First-principles data

Q: What does r²SCAN+rVV10 give for the etch step (*Si)(*SiH)2Si• + CF3I(g) → (*Si)(*SiH)2SiI + CF3(g) (the dangling bond taking I from CF3I) on Si(110), with one H on each top Si atom (1.25 nm² cell) (remark: the saddle may be that of another motion)?
A: The Si-I distance at the transition state (a bond that the reaction forms) is 3.87 Å and the I-C distance at the transition state (a bond that the reaction breaks) is 2.16 Å.